## Ti2TaNbN4 (P2/m), +1.2% shear strain between [001] and [010]
DFT-PBE results
DOS near EF (about ±0.2 eV): 0.444 states/eV per atom
E_strain: 0.726 meV/atom
shearing stress (τ): 1.924 GPa

## W2TeO9 (P4/mmm), +2% biaxial strain in the (001) plane, other dimensions held
DFT (r2SCAN) results
E_strain: 20.76 meV/atom
average of the two in-plane principal stresses (tension taken as positive): 11.97 GPa